Simulation summary

HSE06 gives ScAl2Ga2N5 in C2, monoclinic a relative energy vs. the Imm2 ordering with 40% heteroatomic pairs of 3.535 meV/atom.